Computed values

formula & case & functional & remark & infrared (IR) absorption intensity lost per simulation cell, as for one line of the same height [km/mol] \\
\hline
amorphous InGaZnO$_4$ with a surface OH density of 6.9 nm⁻² & loss peak (mostly the O-H stretch of OH bonded to Ga) in the infrared difference spectrum (after less before, reacting groups only, field normal to the surface, 20 cm-1 line width) of the step O-HfCl3* + H2O → O-HfCl2(OH)* + HCl (earlier: HfCl4 binds at O-H and loses Cl as HCl), 1.2 nm² surface cell & r²SCAN+rVV10 & not checked against measurements; one small patch, and a learned potential made the glass; other bonds also changed, which the equation doesn't show; the product may have lower forms & 7.7 \\
α-cristobalite SiO2(101) with 4.9 single silanols per nm² & loss peak (mostly the O-H stretch of hydrogen-bonded OH bonded to Si) in the infrared difference spectrum (after less before, reacting groups only, field normal to the surface, 20 cm-1 line width) of the step O-Hf(OMe)3* → O-HfH(OMe)2* + H2C=O (earlier: Hf(OMe)4 monomer binds at O-H and loses OMe as MeOH), 1.6 nm² cell & r²SCAN+rVV10 & not checked against measurements; the product may have lower forms & 260 \\